Compound & Symmetry & Method & Result \\
\hline
KBa2ReO6 & P2_1/c, No. 14 & r2SCAN & electron effective mass along [010] 1.2 m_e; me* at 3° from the (100) plane normal 1.2 m_e; electron effective mass at 3° from the c axis 1.9 m_e \\
LaSc3S6 & P21/m & r2SCAN & electron effective mass along [010] 0.49 m_e; me* (4° from [101]) 0.98 m_e; me* (3° from [10−1]) 1.6 m_e \\
K3Sr2UTe6 & C2/m & r2SCAN+rVV10 & a-axis electron effective mass 2.1 m_e; electron effective mass along [010] 7.3 m_e; effective electron mass along c* 18 m_e \\
MnGa2MoO6 & C2/c, No. 15 & r2SCAN+U & me* along c 2.3 m_e \\
Cs3Tl3PbCl8 & R-3m, No. 166 & r2SCAN+rVV10 & electron effective mass in the ab plane 0.48 m_e; me* along c 1.0 m_e \\
Cs3Rb2TlBr6 & C2/m & r2SCAN+rVV10 & electron effective mass along [010] 0.38 m_e; me* along c 0.61 m_e \\
C15H15F2N3O4S & P-1, No. 2 & r2SCAN+rVV10 & me* along c 4.0 m_e \\
Pb6(BAs4O16)(AsO4) & P-4, No. 81 & r2SCAN & electron effective mass in the ab plane 0.85 m_e; me* along c 2.1 m_e \\
Ba3GeN & C2/m, No. 12 & r2SCAN+rVV10 & electron effective mass at 15° from c* 0.41 m_e; electron effective mass along [010] 0.46 m_e; me* at 15° from a 2.8 m_e \\
TbHoO2(OH)2 & Pm & r2SCAN & electron effective mass along [010] 0.40 m_e; me* at 2° from the (100) plane normal 0.49 m_e; electron effective mass at 2° from the c axis 0.56 m_e \\
RbAgCoCl4 & P2_1/m, No. 11 & r2SCAN+U+rVV10 & electron effective mass along [010] 9.8 m_e; me* (4° from [101]) 20 m_e; me* (18° from [10−1]) 39 m_e \\
beta-MgC2O4·2H2O & Fddd, No. 70 & r2SCAN+rVV10 & a-axis electron effective mass 3.1 m_e; me* along c 4.9 m_e; electron effective mass along [010] 18 m_e \\
TlSnBr2F & P21/m & r2SCAN+rVV10 & electron effective mass along [010] 0.34 m_e; me* at 15° from a 0.44 m_e; electron effective mass at 15° from c* 0.51 m_e \\
ZnC2O4N4H6 (zinc hydrazinecarboxylate) & Pc, No. 7 & r2SCAN+rVV10 & electron effective mass along [010] 1.1 m_e; me* at 9° from the (100) plane normal 1.2 m_e; electron effective mass at 9° from the c axis 4.8 m_e \\
Ca3MnCl8 & R-3m, No. 166 & r2SCAN+U+rVV10 & electron effective mass in the ab plane 0.84 m_e; me* along c 2.1 m_e \\
RaSc2F8 & C2/m & r2SCAN & electron effective mass at 10° from the c axis 2.6 m_e; me* at 10° from the (100) plane normal 12 m_e \\